First-principles data

Q: What does r2SCAN+rVV10 give for BaPr5P4 [R-3m]?
A: The atomic volume is 31.8 Å³/atom.